Crystal  Symmetry  System  Theory  Remark  Maximum S²σ/τ at 300 K [×10¹⁰ W/(m K² s)]  Maximum S²σ/τ at 600 K [×10¹⁰ W/(m K² s)]  Maximum S²σ/τ at 900 K [×10¹⁰ W/(m K² s)]
monoclinic NaGeTaO5  C2/c  p-type transport  HSE06 with spin–orbit coupling  The holes are so heavy that they may hop rather than move in bands, which the calculation assumes  15  24  26